DFT results

ScNbB2 [Pmn2_1] was studied in MACE-MPA-0 (machine-learned potential) (remark: without LO-TO splitting), where its highest phonon wavenumber at q = 0 (without LO–TO splitting) equals 601 cm^-1.

Ba2CeSnO6 [P4/mmm] was studied in r²SCAN, where its average volume per atom equals 15.8 Å³/atom.

ScAlO3 [R-3c] was studied in RPBE, where its formation energy equals -2.98 eV/atom.

a (001)-oriented GaAl2 surface [C2/c] (9.2 Å film) was studied in GGA-PBEsol, where its avg. NN distance r_NN equals 2.837 angstrom, its separation of the film's two opposite outermost atomic planes equals 7.188 angstrom and its min. internuclear distance equals 2.824 angstrom.

Within GGA-PBEsol, a neutral N vacancy in Zr4C3N [Pm-3m] (32-atom cell) is found to have a mean outward displacement of first-shell atoms from the defect site of 0.090 angstrom and a largest atomic shift in the host crystal of 0.090 angstrom.

The (110) surface of HfTiSi4 [F222] (8.5 Å film) was studied in PET-OMat-S (machine-learned potential), where its surface formation energy equals 1.94 J/m².

The (010) surface of Y2Al2GeSi [Amm2] (4.0 Å film) was studied in SevenNet-0 (machine-learned potential), where its surface formation energy equals 1.06 J/m².

An atomically thin sheet of ordered Sn0.75Ge0.25O was studied in GGA-PBEsol (remark: doubtful), where its IP equals 5.40 eV.